Simulation summary

1. polar o-Hf0.5Zr0.5O2 with 6.25% of the cations replaced by Mg and 3.12% of the O sites left vacant as compensation, uniform cation-plane-crossing switching path through Pbcm (oxygen crosses), (111) film, ε_biax = +2%, one quasirandom Hf15Zr15Mg2O62 cell: DFT-r2SCAN (remark: not checked against measurements) polarization reversal barrier 183.4 meV per formula unit, total energy change on polarization reversal with the dopant configuration frozen 25.2 meV per formula unit, Ps along c (ΔP/2) 73.2 μC cm⁻²
2. wurtzite-type AlN with calcium substituted on 8.33% and zirconium on 8.33% of the cation sites, (0001) epitaxial film, biaxial strain of +1%, alloy modelled by one Al40Ca4Zr4N48 SQS, spatially uniform P reversal passing through hexagonal BN-like layers: r²SCAN+rVV10 (remark: not checked against measurements) polarization reversal barrier 297.6 meV per formula unit, total energy change on polarization reversal with the dopant configuration frozen 13.0 meV per formula unit, Ps along c (ΔP/2) 116.6 μC cm⁻²
3. wurtzite GaN with Mg on 16.7% of the cation sites and Si on 16.7% of the cation sites, (0001) film at -2% biaxial strain, one quasi-random Ga32Mg8Si8N48 cell, lowest unconstrained path found for polarization reversal in 48 formula units: r²SCAN+rVV10 (remark: not checked against measurements) polarization reversal barrier 113.2 meV per formula unit
4. polar o-HfO2 with 6.25% of the cations replaced by Sc and 1.56% of the O sites left vacant as compensation, ε = -1% (biaxial), (001) film, Hf30Sc2O63 SQS supercell, uniform P reversal along the tetragonal-mediated path: DFT (LDA) (remark: not checked against measurements) polarization reversal barrier 60.0 meV per formula unit, total energy change on polarization reversal with the dopant configuration frozen 5.5 meV per formula unit, Ps along c (ΔP/2) 55.4 μC cm⁻²
5. wurtzite AlN with Ca on 8.33% of the cation sites and Hf on 8.33% of the cation sites, (0001) film at +2% biaxial strain, one quasi-random Al40Ca4Hf4N48 cell, lowest unconstrained path found for polarization reversal in 48 formula units: HSE06 on r²SCAN+rVV10 geometries (remark: not checked against measurements) polarization reversal barrier 60.7 meV per formula unit
6. polar o-HfO2 with 6.25% of the cations replaced by Y and 1.56% of the O sites left vacant as compensation, uniform cation-plane-crossing switching path through Pbcm (oxygen crosses), (111) film, ε_biax = -2%, one quasirandom Hf30Y2O63 cell: HSE06 on r²SCAN+rVV10 geometries (remark: not checked against measurements) polarization reversal barrier 177.3 meV per formula unit
7. polar o-ZrO2 with 6.25% of the cations replaced by In and 1.56% of the O sites left vacant as compensation, ε = +2% (biaxial), (111) film, Zr30In2O63 SQS supercell, uniform P reversal along the tetragonal-mediated path: DFT (LDA) (remark: not checked against measurements; probably an upper bound) polarization reversal barrier 19.5 meV per formula unit
8. polar o-HfO2 with 6.25% of the cations replaced by Gd and 1.56% of the O sites left vacant as compensation, ε = -3% (biaxial), (111) film, Hf30Gd2O63 SQS supercell, uniform P reversal along the tetragonal-mediated path: DFT (LDA) (remark: not checked against measurements) polarization reversal barrier 42.3 meV per formula unit, total energy change on polarization reversal with the dopant configuration frozen 25.9 meV per formula unit, Ps along c (ΔP/2) 54.4 μC cm⁻²
9. wurtzite-type AlN with beryllium substituted on 4.17% and tin on 4.17% of the cation sites, 0 GPa, one Al44Be2Sn2N48 quasirandom supercell, spatially uniform +P to −P switching through P6_3/mmc: HSE06 on r²SCAN+rVV10 geometries (remark: not checked against measurements) polarization reversal barrier 244.4 meV per formula unit
10. Al- and Nb-codoped o-HfO2 (Pca2₁), Al at 6.25% and Nb at 6.25% of the cation sublattice, film orientation (001), 0% biaxial strain, single quasi-random Hf28Al2Nb2O64 supercell, lowest unconstrained path located for switching 32 formula units: DFT-PBEsol (remark: not checked against measurements) polarization reversal barrier 41.2 meV per formula unit
11. wurtzite Al0.75Sc0.25N with Mg on 8.33% of the cation sites and Si on 8.33% of the cation sites, stress-free, one quasi-random Al28Sc12Si4Mg4N48 cell, uniform polarization reversal through the layered hexagonal structure: DFT (LDA) (remark: not checked against measurements) polarization reversal barrier 88.3 meV per formula unit, total energy change on polarization reversal with the dopant configuration frozen 12.5 meV per formula unit, Ps along c (ΔP/2) 114.4 μC cm⁻²
12. w-ZnO with 4.17% Zr and 4.17% compensating vacancies on the cation sublattice, zero external stress, single Zn44Zr2O48 SQS cell, lowest-lying free (unconstrained) switching path found, 48-f.u. cell: DFT-PBEsol (remark: not checked against measurements) polarization reversal barrier 58.4 meV per formula unit
13. polar o-Hf0.5Zr0.5O2 with 12.5% of the cations replaced by Ga and 3.12% of the O sites left vacant as compensation, uniform cation-plane-crossing switching path through Pbcm (oxygen crosses), (001) film, ε_biax = -2%, one quasirandom Hf14Zr14Ga4O62 cell: DFT-PBEsol (remark: not checked against measurements; includes an atom's hop to another site) polarization reversal barrier 113.0 meV per formula unit, total energy change on polarization reversal with the dopant configuration frozen 17.3 meV per formula unit, Ps along c (ΔP/2) 74.6 μC cm⁻²
14. polar o-HfO2 with 6.25% of the cations replaced by Ca and 3.12% of the O sites left vacant as compensation, Hf30Ca2O62 SQS (one configuration), (111) film strained biaxially by +2%, collective polarization reversal with role reversal of polar and spacer layers: DFT-PBEsol (remark: not checked against measurements) polarization reversal barrier 41.8 meV per formula unit, total energy change on polarization reversal with the dopant configuration frozen 29.5 meV per formula unit, Ps along c (ΔP/2) 38.6 μC cm⁻²
15. wurtzite-type GaN with beryllium substituted on 4.17% and tin on 4.17% of the cation sites, zero external stress, single Ga44Be2Sn2N48 SQS cell, lowest-lying free (unconstrained) switching path found, 48-f.u. cell: DFT-r2SCAN (remark: not checked against measurements) polarization reversal barrier 109.5 meV per formula unit
16. wurtzite-type GaN with zinc substituted on 12.5% and tungsten on 4.17% of the cation sites, zero external stress, single Ga40Zn6W2N48 SQS cell, lowest-lying free (unconstrained) switching path found, 48-f.u. cell: DFT (LDA) (remark: not checked against measurements) polarization reversal barrier 105.3 meV per formula unit